{"compound": "Ba2Au6ZnGa(11-20) slab", "space_group": "#166", "system": "10.3 Å slab", "method": "PET-MAD-S 1.6 (machine-learned potential)", "surface energy σ [J/m²]": 0.67}
{"compound": "GaAl5(11-20) slab", "space_group": "#187", "system": "7.1 Å slab", "method": "optB88-vdW", "remark": "doubtful: it includes the strain energy of another functional's geometry", "surface energy σ [J/m²]": 0.89}
{"compound": "SrCa2Al(110) slab", "space_group": "#123", "system": "10.7 Å slab", "method": "HSE", "remark": "doubtful: it includes the strain energy of another functional's geometry", "surface energy σ [J/m²]": 0.46}
{"compound": "YScCu2Ga2(11-20) slab", "space_group": "#164", "system": "8.5 Å slab", "method": "r2SCAN+D3(BJ)-ATM", "remark": "doubtful: it includes the strain energy of another functional's geometry", "surface energy σ [J/m²]": 1.87}
{"compound": "TiRuFeAl(110) slab", "space_group": "#216", "system": "8.4 Å slab", "method": "BEEF-vdW", "remark": "doubtful: it includes the strain energy of another functional's geometry", "surface energy σ [J/m²]": 2.37}
{"compound": "ordered Mg0.5Hg0.5Se(110) slab", "space_group": "#122", "system": "10.6 Å slab", "method": "r²SCAN", "surface energy σ [J/m²]": 0.36}
{"compound": "NbPd2", "space_group": "I4/mmm", "system": "(100) surface, 6.7 Å film", "method": "r²SCAN", "surface energy σ [J/m²]": 2.51}
{"compound": "Ni5Al(010) slab", "space_group": "#59", "system": "11.1 Å slab", "method": "TM", "remark": "doubtful: it includes the strain energy of another functional's geometry", "surface energy σ [J/m²]": 3.02}
{"compound": "MgLaAgSi2(100) slab", "space_group": "#119", "system": "4.2 Å slab", "method": "TM", "remark": "doubtful: it includes the strain energy of another functional's geometry", "surface energy σ [J/m²]": 1.34}
{"compound": "Sc4Au3Ge(10-10) slab", "space_group": "#166", "system": "6.8 Å slab", "method": "DFT-LDA", "remark": "doubtful: it includes the strain energy of another functional's geometry", "surface energy σ [J/m²]": 1.62}
{"compound": "ZrMoSi(001) slab", "space_group": "#62", "system": "12.3 Å slab", "method": "r²SCAN", "surface energy σ [J/m²]": 2.53}
{"compound": "Sc3BiTe2(110) slab", "space_group": "#139", "system": "8.8 Å slab", "method": "PET-OMAD-S (machine-learned potential)", "surface energy σ [J/m²]": 0.47}
{"compound": "Sc4GaAlN2", "space_group": "P-6m2", "system": "(11-20) surface, 6.4 Å film", "method": "HSE", "remark": "doubtful: it includes the strain energy of another functional's geometry", "surface energy σ [J/m²]": 1.52}
{"compound": "ScPt2Zn(110) slab", "space_group": "#123", "system": "9.3 Å slab", "method": "vdW-DF", "surface energy σ [J/m²]": 1.21}
{"compound": "Zr5FePt2", "space_group": "Pbam", "system": "(100) surface, 10.7 Å film", "method": "GGA-PBEsol", "surface energy σ [J/m²]": 1.61}
{"compound": "HgAsP(11-20) slab", "space_group": "#160", "system": "7.0 Å slab", "method": "GGA-PBEsol", "surface energy σ [J/m²]": 0.36}
{"compound": "Rh2InSn(100) slab", "space_group": "#139", "system": "4.4 Å slab", "method": "MACE-MPA-0 (machine-learned potential)", "remark": "doubtful", "surface energy σ [J/m²]": 0.82}
{"compound": "SrRh2As2(101) slab", "space_group": "#139", "system": "19.1 Å slab", "method": "GGA-PBEsol", "surface energy σ [J/m²]": 0.98}
{"compound": "RuPd5GeSi2(110) slab", "space_group": "#38", "system": "6.9 Å slab", "method": "GGA-PBEsol", "surface energy σ [J/m²]": 1.75}
{"compound": "Au13Cu2(100) slab", "space_group": "#2", "system": "9.9 Å slab", "method": "WC", "remark": "doubtful: it includes the strain energy of another functional's geometry", "surface energy σ [J/m²]": 1.47}
{"compound": "TiNi3Zn2", "space_group": "P-3m1", "system": "(10-10) surface, 3.5 Å film", "method": "HSE", "remark": "doubtful: it includes the strain energy of another functional's geometry", "surface energy σ [J/m²]": 1.86}
{"compound": "SrNiH6(11-20) slab", "space_group": "#166", "system": "9.3 Å slab", "method": "r2SCAN+rVV10", "surface energy σ [J/m²]": 0.76}
{"compound": "Hg2ZnSe3(11-20) slab", "space_group": "#156", "system": "6.3 Å slab", "method": "PBEsol+D3(BJ)", "remark": "doubtful: it includes the strain energy of another functional's geometry", "surface energy σ [J/m²]": 0.53}
{"compound": "ordered Cd0.5Hg0.5S0.25Te0.75(010) slab", "space_group": "#8", "system": "11.2 Å slab", "method": "HSE", "remark": "doubtful: it includes the strain energy of another functional's geometry", "surface energy σ [J/m²]": 0.17}